First-principles data

NiGeTeO6 (space group P-31c) was studied in r2SCAN+U, where its electron DOS mass mde equals 0.34 mₑ, its conduction band effective density of states Nc at 300 K equals 5e+18 cm⁻³, its energy separation to the next conduction band of the same spin equals 1.25 eV, its hole effective mass mp* equals 3.2 mₑ, its DOS effective mass m*_DOS (holes) equals 7.4 mₑ and its effective density of states at the valence band edge at 300 K equals 5.1e+20 cm⁻³.
Within r2SCAN, Ra3Y2O5Cl2 (space group #139) is found to have an E_form of -3.26 eV/atom.
Within r2SCAN, Y2Pt3AuSn4 (space group #115) is found to have an imaginary part of the interband dielectric function at 0.5 eV of 31, an imaginary part of the interband dielectric function at 0.75 eV of 25, an imaginary part of the interband dielectric function at 1 eV of 22, an imaginary part of the interband dielectric function at 1.25 eV of 19, an imaginary part of the interband dielectric function at 1.5 eV of 15 and an imaginary part of the interband dielectric function at 2 eV of 17.
Within r2SCAN+U+rVV10, Ag2CuPdCl6 (space group #1) is found to have a highest spin moment in any atom-centred sphere of 0.50 Bohr magnetons.
La3CoGa2O9 (space group P-3m1) was studied in r2SCAN+U shifted to the HSE06 gap, where its n∞ equals 2.17, its clamped-ion dielectric permittivity ε(∞) equals 4.71, its RI at 589 nm equals 2.22, its optical anisotropy Δn in the long-wavelength limit equals 0.004, its Δn(589 nm) equals 0.004 and its Abbe number equals 31.
Within r2SCAN, Ti3Cu4Si4 (space group #71) is found to have a cell volume per atom of 13.5 Å³ per atom.
Within r2SCAN, Sr4GeN4 (space group #15) is found to have a stiffness coefficient c11 of 134 GPa, a stiffness coefficient c12 of 39.6 GPa, a stiffness coefficient c13 of 54.0 GPa, a stiffness coefficient c22 of 134 GPa, a stiffness coefficient c23 of 52.2 GPa and a stiffness coefficient c33 of 136 GPa.
SrNi5Sn3 (space group Cmcm) was studied in r2SCAN, where its nearest-neighbour spacing d(Ni–Ni) equals 2.46 angstrom, its nearest-neighbour bond length d(Ni–Sn) equals 2.48 angstrom and its nearest-neighbour bond length d(Sr–Sn) equals 3.38 angstrom.